DFT results

| compound | symmetry | system | method | remark | result |
|---|---|---|---|---|---|
| CdZn₃Te₄ | Cm | -1.5% equibiaxial strain in (001) | Stillinger-Weber (force field) | - | E_strain 3.264 meV atom⁻¹; mean biaxial stress (tension positive) -1.168 GPa |
| 8H-SiC | P6₃mc | +2% equibiaxial strain in (0001) | GGA-PBEsol | - | E_strain 14.60 meV atom⁻¹; mean biaxial stress (tension positive) 10.94 GPa |
| In₂GaAlO₆ | Cm | uniaxially strained by -1.2% along [100] | GGA-PBE | - | E_strain 0.580 meV atom⁻¹; uniaxial stress (+ tensile, − compressive) -1.143 GPa |
| MnPO₄ | Cmcm | +1% equibiaxial strain in (001) | GGA-PBEsol | doubtful: it includes the strain energy of another functional's geometry | E_strain 2.430 meV atom⁻¹ |
| monoclinic ZrO₂ | - | under biaxial strain of -1.5% in the (010) plane, other dimensions fixed | rigid-ion Morse (force field) | - | E_strain 6.418 meV atom⁻¹; mean biaxial stress (tension positive) -6.163 GPa |
| GeSi₅ | C2/m | uniaxially strained by -1% along [001] | Tersoff (force field) | - | E_strain 1.066 meV atom⁻¹; uniaxial stress (+ tensile, − compressive) -1.672 GPa |
| NiSi₂ | Fm-3m | -1.5% equibiaxial strain in (001) | GFN1-xTB (tight binding) | - | E_strain -1.349 meV atom⁻¹; mean biaxial stress (tension positive) 0.542 GPa |
| TiPtSi | F-43m | -2.4% biaxial strain in the (001) plane, other dimensions held | GGA-PBE | - | E_strain 23.75 meV atom⁻¹; mean biaxial stress (tension positive) -9.746 GPa |
| ZrSiS | P4/nmm | uniaxially strained by +0.8% along [100] | PET-MAD-S 1.6 (machine-learned potential) | - | E_strain 0.664 meV atom⁻¹; uniaxial stress (+ tensile, − compressive) 1.515 GPa |
| ScIn₄GaN₆ | C2/m | -1.6% equibiaxial strain in (001) | GGA-PBEsol | - | E_strain 6.605 meV atom⁻¹; mean biaxial stress (tension positive) -5.639 GPa |
| LaScTa2O8 | Cm | -1.5% biaxial strain in the (001) plane | MACE-MPA-0+D3(BJ) (machine-learned potential) | - | E_strain 4.576 meV atom⁻¹; mean biaxial stress (tension positive) -3.650 GPa |
| ZnHgBr₄ | - | two-dimensional crystal, both in-plane lattice constants changed by +2.4% | PET-MAD-S 1.6 (machine-learned potential) | - | E_strain 7.021 meV atom⁻¹; average in-plane stress σ2D (+ tensile, − compressive) 1.007 N/m |
| beta-PbO₂ | - | uniaxially strained by -0.8% along [110] | GGA-PBE | - | E_strain 0.627 meV atom⁻¹; uniaxial stress (+ tensile, − compressive) -1.375 GPa |
| Lu | P63/mmc | -2.25% uniaxial strain along [0001] | GGA-PBE | doubtful | E_strain 4.790 meV atom⁻¹ |
| Al2B2N2AsP | P-6m2 | +3.6% shear strain between [11-20] and [0001] | MACE-MPA-0+D3(BJ) (machine-learned potential) | doubtful: it relaxed to a cell whose proportions differ from the given one's by over 8% | E_strain 0.741 meV atom⁻¹; tangential stress 0.492 GPa |
| GaAl | R-3m | -3% biaxial strain in the (0001) plane, other dimensions held | rSCAN | doubtful: the k-mesh, or the interpolation on it, may be too coarse | E_strain 17.63 meV atom⁻¹; mean biaxial stress (tension positive) -5.594 GPa |
| GeSi₃ | P3m1 | uniaxially strained by -0.8% along [0001] | MACE-MPA-0 (machine-learned potential) | - | E_strain 0.759 meV atom⁻¹; uniaxial stress (+ tensile, − compressive) -1.433 GPa |
| BaFe₂P₂ | I4/mmm | -2% equibiaxial strain in (100) | PET-OMat-S (machine-learned potential) | - | E_strain 8.222 meV atom⁻¹; mean biaxial stress (tension positive) -3.646 GPa |
| ε-TiH2 | I4/mmm | -1% biaxial strain in the (110) plane | PET-OMat-S (machine-learned potential) | - | E_strain 0.331 meV atom⁻¹; mean biaxial stress (tension positive) -0.824 GPa |
| TiGeSi₂O₈ | Immm | -2% equibiaxial strain in (100) | MACE-MPA-0 (machine-learned potential) | - | E_strain 10.17 meV atom⁻¹; mean biaxial stress (tension positive) -9.280 GPa |
| wurtz-stannite Cu₂ZnSiS₄ | - | under biaxial strain of -3.6% in the (001) plane, other dimensions fixed | PET-OMat-S (machine-learned potential) | - | E_strain 29.95 meV atom⁻¹; mean biaxial stress (tension positive) -7.825 GPa |
| Sn4S5Se3 | Cm | +1.5% uniaxial strain along [010] | PET-OMAD-S+D3(BJ) (machine-learned potential) | - | E_strain 1.386 meV atom⁻¹; uniaxial stress (+ tensile, − compressive) 1.357 GPa |
| CdZn₂O₃ | Cm | +2.25% shear deformation between [100] and [010] | r²SCAN | - | E_strain 0.555 meV atom⁻¹; tangential stress 0.616 GPa |
| K₃BiNb₂O₉ | P4mm | under biaxial strain of +3.6% in the (001) plane, other dimensions fixed | PET-OMAD-S (machine-learned potential) | - | E_strain 36.52 meV atom⁻¹; mean biaxial stress (tension positive) 11.10 GPa |
| Si₆GeC₅ | P31m | -2% equibiaxial strain in (0001) | PET-OMat-S (machine-learned potential) | - | E_strain 14.35 meV atom⁻¹; mean biaxial stress (tension positive) -10.08 GPa |
| α-MgCl2 | R-3m | +2.4% biaxial strain in the (0001) plane, other dimensions held | MACE-MPA-0+D3(BJ) (machine-learned potential) | - | E_strain 7.570 meV atom⁻¹; mean biaxial stress (tension positive) 2.148 GPa |
| TiW | Cmmm | uniaxially strained by +2.4% along [001] | PET-MAD-S 1.6 (machine-learned potential) | - | E_strain 4.336 meV atom⁻¹; uniaxial stress (+ tensile, − compressive) 3.419 GPa |
| Na4AsBr | I4/mmm | -1% biaxial strain in the (001) plane | SCAN | - | E_strain 0.868 meV atom⁻¹; mean biaxial stress (tension positive) -0.487 GPa |
| L10 AgAu | P4/mmm | uniaxially strained by -1% along [100] | EAM (force field) | - | E_strain 0.635 meV atom⁻¹; uniaxial stress (+ tensile, − compressive) -1.241 GPa |
| WMoS₄ | - | two-dimensional crystal, both in-plane lattice constants changed by +2% | DFT-LDA | - | E_strain 11.87 meV atom⁻¹; average in-plane stress σ2D (+ tensile, − compressive) 3.445 N/m |
| Ag₃PS₄ | Pmn2₁ | +3.6% equibiaxial strain in (001) | SevenNet-0 (machine-learned potential) | - | E_strain 10.18 meV atom⁻¹; mean biaxial stress (tension positive) 1.851 GPa |
| GeSiCSn | P3m1 | +2.4% equibiaxial strain in (0001) | HSE | doubtful: it includes the strain energy of another functional's geometry | E_strain 27.15 meV atom⁻¹ |